DFT results

Q: What does GGA-PBEsol give for vanadium substituting for Si in Ta2Si (No. 140) (1 in 8)?
A: The electronic DOS in a window of about ±0.4 eV centered on the Fermi energy is 0.699 states/eV per atom.

Task: estimate the r²SCAN result for Sr4Ir2CdIn3 (No. 8).
Answer: electronic DOS in a window of about ±0.4 eV centered on the Fermi energy 0.603 states/eV per atom and Sr2IrCd2–Sr2IrIn2 mixing energy (C2/m endmembers as reference) 11.45 meV/atom

Task: estimate the rev-vdW-DF2 result for TiSn2S2Te4 (C2/m).
Answer: electronic DOS in a window of about ±0.4 eV centered on the Fermi energy 0.461 states/eV per atom

Task: estimate the HSE result for Ag2GaS3 (Cc).
Answer: electronic DOS in a window of about ±0.4 eV centered on the Fermi energy 0.425 states/eV per atom

Task: estimate the r²SCAN result for Au_Ag in AgInSe2 (No. 166) (1 in 7).
Answer: electronic DOS in a window of about ±0.4 eV centered on the Fermi energy 0.313 states/eV per atom

Q: What does GGA-PBEsol give for Ni3Co2Pt (No. 6)?
A: The electronic DOS in a window of about ±0.4 eV centered on the Fermi energy is 1.222 states/eV per atom, the DOS spin polarization near EF is -60.90 %, the highest spin magnetic moment among all atomic sites is 1.802 μ_B and the NiPt–NiCo mixing energy (P2/m endmembers as reference) is 8.810 meV/atom.

Q: What does BEEF-vdW give for Hf2Zr2Ni3As8 (No. 115)?
A: The electronic DOS in a window of about ±0.4 eV centered on the Fermi energy is 0.426 states/eV per atom.

Task: estimate the GGA-PBEsol result for a neutral V vacancy (6-fold site) in V3C2Si (P63/mmc) (48-atom cell).
Answer: electronic DOS in a window of about ±0.4 eV centered on the Fermi energy 0.622 states/eV per atom

Q: What does GGA-PBEsol give for Mo3FeS4 (No. 2)?
A: The electronic DOS in a window of about ±0.4 eV centered on the Fermi energy is 0.491 states/eV per atom, the DOS spin polarization near EF is -19.57 % and the highest spin magnetic moment among all atomic sites is 2.845 μ_B.

Q: What does r²SCAN give for Ge_Al in L12 Ni3Al (11.1% Ge)?
A: The electronic DOS in a window of about ±0.4 eV centered on the Fermi energy is 0.620 states/eV per atom, the DOS spin polarization near EF is -48.88 %, the cell spin magnetic moment is 7.552 μ_B and the highest spin magnetic moment among all atomic sites is 0.324 μ_B.

Q: What does HSE give for Vac_Zr× in Zr2VCo3 (No. 166) (24-atom cell)?
A: The electronic DOS in a window of about ±0.4 eV centered on the Fermi energy is 0.540 states/eV per atom.

Q: What does r²SCAN give for Br substituting for Se in Bi3Te2Se2 (C2/m) (10% Br)?
A: The electronic DOS in a window of about ±0.4 eV centered on the Fermi energy is 0.358 states/eV per atom.

Task: estimate the GGA-PBEsol result for V_Te× (site 1 of 2) in Sc6PTe3Se2 (No. 12) (36-atom cell).
Answer: electronic DOS in a window of about ±0.4 eV centered on the Fermi energy 0.519 states/eV per atom

Task: estimate the GGA-PBEsol result for Mn_Ir in Cu3Au-type TiIr3 (1 in 24).
Answer: electronic DOS in a window of about ±0.4 eV centered on the Fermi energy 0.730 states/eV per atom, DOS spin polarization near EF -1.25 %, cell spin magnetic moment 2.461 μ_B and highest spin magnetic moment among all atomic sites 2.685 μ_B

Task: estimate the r²SCAN result for a neutral Ge-on-Mg antisite (site 2 of 3) in Sr2Mg4InGe3 (P-4m2) (30-atom cell).
Answer: electronic DOS in a window of about ±0.4 eV centered on the Fermi energy 0.219 states/eV per atom

Task: estimate the GGA-PBEsol result for Pb_Al in CaAuAl (No. 129) (1 in 8).
Answer: electronic DOS in a window of about ±0.4 eV centered on the Fermi energy 0.448 states/eV per atom

Task: estimate the HSE result for Bi_Te in kotulskite (PdTe) (No. 194) (1 in 16).
Answer: electronic DOS in a window of about ±0.4 eV centered on the Fermi energy 0.387 states/eV per atom

Task: estimate the r2SCAN+SOC result for Ir3Zn (No. 139).
Answer: electronic DOS in a window of about ±0.4 eV centered on the Fermi energy 0.601 states/eV per atom

Task: estimate the r2SCAN+SOC result for Zr3Ir2RhIn3 (No. 189) (remark: doubtful: the average over energy may be far from the value at the Fermi level itself, and can even change the other way).
Answer: electronic DOS in a window of about ±0.4 eV centered on the Fermi energy 0.471 states/eV per atom

Q: What does r²SCAN give for V_Ti× (next to 4 C and 2 N) in Hf3Ti2C2N3 (No. 44) (50-atom cell)?
A: The electronic DOS in a window of about ±0.4 eV centered on the Fermi energy is 0.247 states/eV per atom.

Q: What does DFT-LDA give for Pd9AuSn2 (P4/mmm)?
A: The electronic DOS in a window of about ±0.4 eV centered on the Fermi energy is 0.821 states/eV per atom.

Q: What does r²SCAN give for CaYPd6 (No. 187)?
A: The electronic DOS in a window of about ±0.4 eV centered on the Fermi energy is 0.625 states/eV per atom.

Task: estimate the optPBE-vdW result for O_C (site 1 of 3) in Hf5TiC3N3 (No. 156) (1 in 9).
Answer: electronic DOS in a window of about ±0.4 eV centered on the Fermi energy 0.275 states/eV per atom

Q: What does HSE give for Ca_La in LaYbS3 (No. 63) (1 in 6)?
A: The electronic DOS in a window of about ±0.4 eV centered on the Fermi energy is 0.556 states/eV per atom.

Task: estimate the SCAN result for Cd substituting for Ti in Ti3Pt (Pm-3n) (16.7% Cd).
Answer: electronic DOS in a window of about ±0.4 eV centered on the Fermi energy 1.010 states/eV per atom

Task: estimate the vdW-DF3-opt2 result for Bi_Se (next to 2 Ti and 1 Zr) in ZrTiSe4 (No. 10) (12.5% Bi).
Answer: electronic DOS in a window of about ±0.4 eV centered on the Fermi energy 0.452 states/eV per atom

Task: estimate the GGA-PBEsol result for Cr_Mo in Nb4MoSi3 (No. 15) (1 in 4).
Answer: electronic DOS in a window of about ±0.4 eV centered on the Fermi energy 0.602 states/eV per atom

Q: What does r2SCAN+SOC give for Al_Si× in PtAl4Si (No. 166) (24-atom cell) (remark: doubtful)?
A: The electronic DOS in a window of about ±0.4 eV centered on the Fermi energy is 0.310 states/eV per atom.

Q: What does WC give for Mg2RhAu (Fm-3m)?
A: The electronic DOS in a window of about ±0.4 eV centered on the Fermi energy is 0.391 states/eV per atom.

Q: What does SG4 give for V_Ag× in AgAu3Sn (No. 15) (30-atom cell)?
A: The electronic DOS in a window of about ±0.4 eV centered on the Fermi energy is 0.300 states/eV per atom.

Task: estimate the HISS result for Ti3Co5B2 (P4/mbm).
Answer: electronic DOS in a window of about ±0.4 eV centered on the Fermi energy 0.257 states/eV per atom

Q: What does r2SCAN+SOC give for a neutral Rh vacancy in LaRh2Zn3 (P6/mmm) (36-atom cell)?
A: The electronic DOS in a window of about ±0.4 eV centered on the Fermi energy is 0.502 states/eV per atom.